Simulation summary

1. LiPdP (space group F4̄3m, cubic), on the lattice of CuPdP: HSE12s density of states within about 0.2 eV of the Fermi level 0.430 states/eV per atom, mean Fermi velocity 8.737 10⁵ m/s
2. PtPd2Al (space group Fmmm): PBEsol density of states within about 0.4 eV of the Fermi level 0.583 states/eV per atom, shear modulus (Hill average) 49.50 GPa, Young's modulus (Hill average) 137.4 GPa, Poisson's ratio (Hill average) 0.388, longitudinal speed of sound in a polycrystal 4.636 km/s, transverse speed of sound in a polycrystal 1.986 km/s